{"formula": "P4mm PbTiO3(001) ferroelectric capacitor with RuO2-terminated SrRuO3(001) top and bottom electrodes in short circuit", "case": "17 cation planes thick, ending in PbO, cubic perovskite SrRuO3 strained to fit the film, abrupt single-domain model, with Ba in place of all the outermost cations at its top interface, polarized toward the top interface, planes counted from the interface that the polarization points away from", "xc": "r2SCAN+rVV10", "remark": "not checked against measurements", "out-of-plane polar cation–anion displacement δz in cation plane 7 [angstrom]": 0.21, "out-of-plane polar cation–anion displacement δz in cation plane 8 [angstrom]": 0.18, "out-of-plane polar cation–anion displacement δz in cation plane 9 [angstrom]": 0.21, "out-of-plane polar cation–anion displacement δz in cation plane 10 [angstrom]": 0.18, "out-of-plane polar cation–anion displacement δz in cation plane 11 [angstrom]": 0.21, "out-of-plane polar cation–anion displacement δz in cation plane 12 [angstrom]": 0.18}
{"formula": "P4mm BaTiO3(001) ferroelectric capacitor with LaO-terminated LaNiO3(001) top and bottom electrodes in short circuit", "case": "17 cation planes thick, ending in TiO2, cubic perovskite LaNiO3 strained to fit the film, abrupt single-domain model, planes counted from the interface that the polarization points away from", "xc": "r2SCAN+rVV10", "remark": "not checked against measurements", "out-of-plane polar cation–anion displacement δz in cation plane 7 [angstrom]": 0.08, "out-of-plane polar cation–anion displacement δz in cation plane 8 [angstrom]": 0.06, "out-of-plane polar cation–anion displacement δz in cation plane 9 [angstrom]": 0.08, "out-of-plane polar cation–anion displacement δz in cation plane 10 [angstrom]": 0.06, "out-of-plane polar cation–anion displacement δz in cation plane 11 [angstrom]": 0.08, "out-of-plane polar cation–anion displacement δz in cation plane 12 [angstrom]": 0.06}
{"formula": "a shorted capacitor of wurtzite Al0.67Sc0.33N (0001) on Pt(111) and under Ti-ended TiN(111)", "case": "8 cation planes thick, ordered alloy with zigzag chains of the rarer cation, fcc Pt and rock-salt TiN strained to fit the film, abrupt single-domain model, polarized toward the top interface, planes counted from the interface that the polarization points away from", "xc": "r2SCAN+rVV10", "remark": "not checked against measurements; the top electrode is strained by up to 5.6%", "out-of-plane polar cation–anion displacement δz in cation plane 7 [angstrom]": 0.49, "out-of-plane polar cation–anion displacement δz in cation plane 8 [angstrom]": 0.53}